Calculations on OsBr6F2 in P21/c with r²SCAN+rVV10 yield an E_f of -0.6 eV atom⁻¹.
Calculations on alpha-FeSO4 with r²SCAN+U yield an E_f of -1.6 eV atom⁻¹. When FeSO4 (Cmcm) is measured, the formation enthalpy is -928.85 kJ/mol (298 K).
With r2SCAN, we obtain for LaMg4Sn2 in P42/mnm an E_f of -0.4 eV atom⁻¹.
With r2SCAN, we obtain for TbRhSb in Pnma an E_f of -1.1 eV atom⁻¹.
With r2SCAN, we obtain for K2Ru(SO4)2·6H2O in P21/c an E_f of -1.3 eV atom⁻¹.
Calculations on HfRuIr2 in P4/mmm with r2SCAN yield an E_f of -0.6 eV atom⁻¹.
Calculations on AuZn2 in Pnma with r2SCAN yield an E_f of -0.2 eV atom⁻¹.
With r2SCAN, we obtain for Sc3Mg2Pd in Cmmm an E_f of -0.3 eV atom⁻¹.
With r2SCAN, we obtain for YNbPt2Sn2 in Pmn21 an E_f of -0.9 eV atom⁻¹.
With r²SCAN+rVV10, we obtain for Rb2KGdCl6 in Fm-3m an E_f of -2.4 eV atom⁻¹.
With r2SCAN, we obtain for SrNi6As2 in P4/mmm an E_f of -0.3 eV atom⁻¹.
Calculations on V3Rh7 in C2/m with r2SCAN yield an E_f of -0.4 eV atom⁻¹.
With r²SCAN+rVV10, we obtain for RbBiBr4 in C2/c an E_f of -1.2 eV atom⁻¹.
Calculations on Cu9Ag in P4/mmm with r2SCAN yield an E_f of 0.0 eV atom⁻¹.
With r2SCAN, we obtain for RhPd3Sb2 in C2/m an E_f of -0.3 eV atom⁻¹.
With r2SCAN, we obtain for W2RuIr9 in P4/mmm an E_f of -0.2 eV atom⁻¹.